Simulation summary

GeSiBr in P-3m1 was studied in r²SCAN, where its r2SCAN hole effective mass averaged in the layer plane equals 0.37 m₀.